RbLaMgS3 (Cmcm)
functional: r2SCAN+rVV10
hole mass (along a): 1.3 m_e
hole mass (along c): 6.5 m_e
hole mass (along b): 6.8 m_e

Mn3CrO8 (R-3m)
functional: r2SCAN+U+rVV10
hole mass (in the ab plane): 1.7 m_e
hole mass (along c): 16 m_e